Calculated properties

r2SCAN gives Cr3FeMo2 (R-3m, No. 166) a volume of 12.6 A^3/atom.
MACE-MPA-0 (machine-learned potential) predicts that Mg3SeTe3Zn (Pm, No. 6) has a volume of 31.5 A^3/atom.
HSE06+D3(BJ) gives Ga2Se3TeTl2 (R3m, No. 160) a volume of 27.6 A^3/atom.
vdW-DF2 predicts that BaCuLaS2Se (Cmcm, No. 63) has a volume of 28.9 A^3/atom.
HSE06 predicts that AuPdSn4 (P4/mmm, No. 123) has a volume of 23.9 A^3/atom.
TM predicts that AgCuHgS4Si (I-4, No. 82) has a volume of 20.4 A^3/atom.
PBEsol gives Al3Hf2W (R-3m, No. 166) (uniaxial strain ε = -1.5% along [0001]) a volume of 17.1 A^3/atom.
PBEsol gives AgSnSb (F-43m) (+0.75% uniaxial strain along [001]) a volume of 25.5 A^3/atom.
r2SCAN gives PdSi4TiZr2 (Pm, No. 6) a volume of 16.2 A^3/atom.
PBEsol gives AsIn6N5 (P31m, No. 157) a volume of 17.1 A^3/atom.
SevenNet-l3i5 (machine-learned potential) gives GdLaO2 (C2/m) a volume of 16.2 A^3/atom.
BEEF-vdW predicts that AlN3Sc2 (Immm, No. 71) (2 GPa) has a volume of 10.5 A^3/atom.
rev-vdW-DF2 gives LaOsSi3 (I4mm) a volume of 18.4 A^3/atom.
WC gives As3Ga4N (Amm2, No. 38) a volume of 20.0 A^3/atom.
GFN1-xTB (tight binding) predicts that AlGaIn2P4 (R3m, No. 160) has a volume of 23.9 A^3/atom.
r2SCAN+D3(BJ)-ATM predicts that MgN4SiY2 (I-42m, No. 121) has a volume of 14.2 A^3/atom.
rVV10 predicts that BiP3S2Te4 (R3m, No. 160) has a volume of 25.9 A^3/atom.
PBEsol predicts that BaCa2OP2Sr (I4mm, No. 107) (uniaxial strain ε = -0.5% along [001]) has a volume of 23.8 A^3/atom.
PBEsol gives WRu3 (P63/mmc) a volume of 13.9 A^3/atom.
HISS predicts that Ni2W3 (C2/m, No. 12) has a volume of 13.5 A^3/atom.
PET-OMat-S (machine-learned potential) predicts that Al2InN4Sc (R3m, No. 160) (+0.5% equibiaxial strain in (0001)) has a volume of 10.4 A^3/atom.
HSE06 predicts that GeSi (P-6m2, No. 187) has a volume of 21.4 A^3/atom.
optB88-vdW predicts that BaO2Sr (P4/mmm, No. 123) has a volume of 19.7 A^3/atom.
SevenNet-l3i5 (machine-learned potential) gives MnNi4Pt (Cmmm, No. 65) (uniaxial strain ε = -1.5% along [100]) a volume of 12.0 A^3/atom.
PET-OMAD-S (machine-learned potential) gives Ge2MoSi2Zr (C2/m, No. 12) a volume of 15.6 A^3/atom.
MACE-MPA-0 (machine-learned potential) predicts that Ba2Cl2La2OS3 (Pm, No. 6) has a volume of 33.9 A^3/atom.
MACE-MPA-0+D3(BJ) (machine-learned potential) predicts that As4Se3 (R-3m, No. 166) has a volume of 22.3 A^3/atom.
HSE06 predicts that Cr3Si-type PtTa3 has a volume of 17.2 A^3/atom.
r2SCAN predicts that C2GaSiTi4 (P-6m2, No. 187) has a volume of 13.2 A^3/atom.
r2SCAN gives Al6ScY (P-6m2, No. 187) a volume of 18.5 A^3/atom.
r2SCAN gives BCTi2 (Amm2, No. 38) a volume of 9.8 A^3/atom.
PET-OMat-S (machine-learned potential) predicts that NbTi3 (Amm2, No. 38) (remark: doubtful: it relaxed to a cell whose proportions differ from the given one's by over 8%) has a volume of 17.6 A^3/atom.